Calculated properties

When the reaction Si-O + NH3 → Si-NH2 + H-O of one molecule with one Si-O bond in amorphous SiOₓ with x = 1.5 (modelled as Si44O66) (at one 1.61 Å bond picked as typical, with the attacked Si bonded to 4 O, and the leaving O to 2 Si at an angle of 165° to the bond) is calculated with r²SCAN+rVV10 (remark: the glass is a bond-switching model; other bonds change too), the zero-point contribution to the precursor-state energy (referenced to the gas-phase molecule and pristine glass) is 0.14 eV and the ZPVE contribution to the reaction energy ΔE_r (w.r.t. the gas-phase reactant and guest-free glass) is 0.14 eV.
We ran r²SCAN+rVV10 on the reaction In-O + H2 → In-H + H-O of one molecule with one In-O bond in amorphous In2O3 (at one 2.23 Å bond picked as typical, with the attacked In bonded to 6 O, and the leaving O to 4 In at angles of 101°, 103° and 114° to the bond) (remark: a learned potential made the glass; other bonds change too) and found that its zero-point contribution to the precursor-state energy (referenced to the gas-phase molecule and pristine glass) is 0.19 eV.